Simulation summary

At the DFT-r2SCAN level, an extra Cu atom in amorphous TeO2 (charge +1, Fermi level at mid-gap, mean over cells' lowest sites) (remark: not checked against measurements; a learned potential made the glass) shows a formation energy in the Cu-rich limit (bulk Cu reference) of 0.41 eV and a solution energy with a gas-phase Cu atom as reference of -3.48 eV.

According to DD-PBE0 on r2SCAN geometries, an added Cu atom in a-SiBCN (8% H) (in charge state +1, EF = (E_VBM + E_CBM)/2, averaged over the most favourable site per cell) (remark: not checked against measurements; the glass is a bond-switching model; the guest binds to a flaw of the glass in some cells; the glass settled further in some cells) has a solution energy with a gas-phase Cu atom as reference of -2.76 eV.

According to rev-vdW-DF2 on r2SCAN+rVV10 geometries, one Cl2 molecule in Si30C10O55H30 model of organosilicate glass (SiCOH) with a methyl-to-silicon ratio of 1:3 (lowest-energy interstitial site of one cell, centre 2.6 Å from the nearest pristine host atom, shortest contact with the host Cl···H 2.91 Å) (remark: not checked against measurements; the glass is a bond-switching model) has a binding energy of the dissolved species in the host (free gas as zero, negative if bound) of -0.50 eV.

According to PBE0-D3(BJ) on r2SCAN+rVV10 geometries, one Cl2 molecule in hydrogenated amorphous silicon carbonitride (SiCN:H) with 39% H (modelled as Si36N22C28H54) (at one cell's lowest site, centred 2.22 Å from the nearest atom of the undisturbed glass, closest contact Cl to H 2.43 Å) (remark: not checked against measurements; the glass is a bond-switching model; for the intact gas, which may also react with the glass) has a binding energy of the dissolved species in the host (free gas as zero, negative if bound) of 0.26 eV.